Computed values

At the r2SCAN meta-GGA level, an O atom (bonded to 2 In, 1 Ga and 1 Zn; 2.96 Å from the defect) at an O vacancy holding two H (charge +2; as one H on metal and a hydroxyl; the missing O was bonded to 3 In; nearest metals In at 2.0 Å, In at 2.1 Å, In at 2.3 Å, Zn at 3.1 Å and In at 3.2 Å) in a-InGaZnO₄ (remark: not checked against measurements; a learned potential made the glass; without the cell's charged background, about 0.2 eV higher per unit of positive charge; with the core hole its sign may differ) shows an initial-state contribution to the O 1s binding energy shift from the average over O atoms in the defect-free film of 0.03 eV and an initial-state contribution to the O 1s binding energy shift, referenced to the same atom with no defect present of 0.34 eV.